amorphous SiO2 with 4.1 OH per nm², reaction [C2H3O2]* + RuCpEt(CO)2 → [C2H3O2]Ru(C5H5)Et(CO)* + CO (RuCpEt(CO)2 = dicarbonyl(cyclopentadienyl)(ethyl)ruthenium) at a full inhibitor layer of acetic acid (bound by AcOH + OH* → C2H3O2* + H2O; 3.4 per nm²), 1.45 nm² cell | r2SCAN+rVV10 (remark: not checked against measurements; an unconfirmed saddle; one patch of a glass that a learned potential made; the slab has a lower form) | transition-state energy referenced to the reactants at infinite separation: 1.76 eV | barrier height measured from the adsorbed state: 2.49 eV
amorphous HfO2 with 6.7 OH per nm², reaction O-[C6H15Si]* + Hf(NMe2)4 → O-Hf(NMe2)3* + [C6H15Si]NMe2 (Hf(NMe2)4 = tetrakis(dimethylamido)hafnium) at a full inhibitor layer of butyl(dimethylamino)dimethylsilane (bound by SiMe2(nBu)(NMe2) + H* → SiC6H15* + C2H7N; 2.5 per nm²), less one molecule per cell,, 1.19 nm² cell | r2SCAN+rVV10 (remark: not checked against measurements; from a constrained structure, not a true saddle; one patch of a glass that a learned potential made) | transition-state energy referenced to the reactants at infinite separation: 1.12 eV | barrier height measured from the adsorbed state: 1.81 eV
clean Ru(0001), reaction [C9H15N2]* + HfCl4 → Cl* + [C9H15N2]HfCl3* at a full inhibitor layer of 1,3-diisopropylimidazol-2-ylidene (bound by IiPr → C9H15N2* + ½ H2; 1.9 per nm²), simulation cell cross-section 1.57 nm² | rev-vdW-DF2//r2SCAN+rVV10 (remark: not checked against measurements) | transition-state energy referenced to the reactants at infinite separation: 1.66 eV | barrier height measured from the adsorbed state: 2.08 eV | ΔE_r for forming the adsorbed products from the non-interacting reactants: 0.10 eV
uncovered cubic TaN(100) in a distorted form, reaction Hf(NMe2)4 → C8H23HfN4* + H* (by C-H scission, on the surface's metal atoms; Hf(NMe2)4 = tetrakis(dimethylamido)hafnium) at a full inhibitor layer of aniline (bound by aniline → C6H6N* + ½ H2; 3.9 per nm²), simulation cell cross-section 1.54 nm² | optB88-vdW//r2SCAN+rVV10 (remark: not checked against measurements; from a constrained structure, not a true saddle; its electronic state is in doubt; the ideal slab's distortion is peculiar to this cell) | transition-state energy referenced to the reactants at infinite separation: 1.69 eV | barrier height measured from the adsorbed state: 2.66 eV | change in transition-state energy due to the inhibitor (inhibited − uninhibited, most favorable site on each): 4.65 eV
F/NH-terminated amorphous Si3N4 (4.3 F nm⁻², 4.3 NH nm⁻²), reaction Ru(EtCp)2 → Ru(EtCp)* + EtCp* (opening one of the surface's Si-N bonds; Ru(EtCp)2 = bis(ethylcyclopentadienyl)ruthenium), simulation cell cross-section 1.16 nm² | optB88-vdW//r2SCAN+rVV10 (remark: r2SCAN+rVV10 missed its lab check on barriers; its edge-sharing tetrahedra may be unusually reactive; one patch of a glass that a learned potential made; the slab has a lower form) | transition-state energy referenced to the reactants at infinite separation: 1.70 eV
Si(100)-(2×1), with one Cl on each dimer atom, reaction Hf(NEtMe)4 → Hf(NEtMe)3* + NEtMe* (opening one of the surface's Si-Si bonds; Hf(NEtMe)4 = tetrakis(ethylmethylamido)hafnium), 1.18 nm² cell | ωB97M-V//r2SCAN+rVV10 (remark: r2SCAN+rVV10 missed its lab check on barriers; a higher saddle may lie on the way; a lower path may exist; crowded by its periodic images) | transition-state energy referenced to the reactants at infinite separation: 1.95 eV
clean W(110), reaction HfCp(NMe2)3 → C11H22HfN3* + H* (by C-H scission; HfCp(NMe2)3 = (cyclopentadienyl)tris(dimethylamido)hafnium) at a full inhibitor layer of aniline (bound by aniline → C6H6N* + ½ H2; 2.7 per nm²), simulation cell cross-section 1.48 nm² | r2SCAN+rVV10 (remark: not checked against measurements) | transition-state energy referenced to the reactants at infinite separation: 0.27 eV | barrier height measured from the adsorbed state: 1.24 eV | change in transition-state energy due to the inhibitor (inhibited − uninhibited, most favorable site on each): 3.48 eV
clean Cu(111), reaction AlCl3 → AlCl2* + Cl* at a full inhibitor layer of aniline (bound by aniline → C6H6N* + ½ H2; 5.4 per nm²), less one molecule per cell,, simulation cell cross-section 1.48 nm² | r2SCAN+rVV10 (remark: not checked against measurements; from a constrained structure, not a true saddle; the top may be a constrained point on the way into the layer) | transition-state energy referenced to the reactants at infinite separation: -0.29 eV | change in transition-state energy due to the inhibitor (inhibited − uninhibited, most favorable site on each): 1.15 eV
clean Mo(110), reaction [C4H11O3Si]H* + MoCl5 → [C4H11O3Si]MoCl4* + HCl at a full inhibitor layer of butyltrihydroxysilane (bound by Si(nBu)(OH)3 → SiC4H11O3* + ½ H2; 5.2 per nm²), simulation cell cross-section 1.54 nm² | r2SCAN+rVV10 (remark: not checked against measurements; an unconfirmed saddle; the reference layer relaxed to a lower form) | transition-state energy referenced to the reactants at infinite separation: -0.26 eV
hydroxylated (0001) face of hexagonal wurtzite ZnO with OH in bridging positions at 5.6 groups per nm², reaction O-H* + Ru(EtCp)2 → O-Ru(EtCp)* + EtCpH (Ru(EtCp)2 = bis(ethylcyclopentadienyl)ruthenium) at a full inhibitor layer of (dimethylamino)trimethylsilane (bound by SiMe3(NMe2) + H* → SiC3H9* + C2H7N; 2.8 per nm²), simulation cell cross-section 1.44 nm² | optB88-vdW//r2SCAN+rVV10 (remark: not checked against measurements; from a constrained structure, not a true saddle; the polar slab has an unscreened field) | transition-state energy referenced to the reactants at infinite separation: 4.20 eV | barrier height measured from the adsorbed state: 4.86 eV | change in transition-state energy due to the inhibitor (inhibited − uninhibited, most favorable site on each): 3.60 eV
clean TiN(100) surface, reaction Mo(CO)6 → Mo(CO)5* + CO* at a full inhibitor layer of butanoic acid (bound by nPrCOOH → C4H7O2* + ½ H2; 5.6 per nm²), simulation cell cross-section 1.78 nm² | optB88-vdW//r2SCAN+rVV10 (remark: not checked against measurements; from a constrained structure, not a true saddle; its electronic state is in doubt) | transition-state energy referenced to the reactants at infinite separation: 4.35 eV | barrier height measured from the adsorbed state: 4.96 eV | change in transition-state energy due to the inhibitor (inhibited − uninhibited, most favorable site on each): 5.16 eV
hydroxyl-covered hexagonal La2O3(0001) (OH coverage 10.0 nm⁻²), reaction O-H* + Ru(EtCp)2 → O-Ru(EtCp)* + EtCpH (Ru(EtCp)2 = bis(ethylcyclopentadienyl)ruthenium) at a full inhibitor layer of aniline (bound by aniline + OH* → C6H6N* + H2O; 3.3 per nm²), simulation cell cross-section 1.20 nm² | rev-vdW-DF2//r2SCAN+rVV10 (remark: not checked against measurements; from a constrained structure, not a true saddle; the slab has a lower form; the surface has many forms, and lower ones may exist) | transition-state energy referenced to the reactants at infinite separation: 5.01 eV | barrier height measured from the adsorbed state: 5.71 eV | change in transition-state energy due to the inhibitor (inhibited − uninhibited, most favorable site on each): 3.56 eV